DFT results

Crystal; Space group; System; Method; Total magnetic moment per atom [Bohr magnetons per atom]
CsFe₂As₂; I4/mmm; (101) surface plane, t_film = 7.2 Å; GGA-PBEsol; 0.64
Fe₂RhCo; P4/mmm; (110) surface plane, t_film = 4.1 Å; GGA-PBEsol; 2.17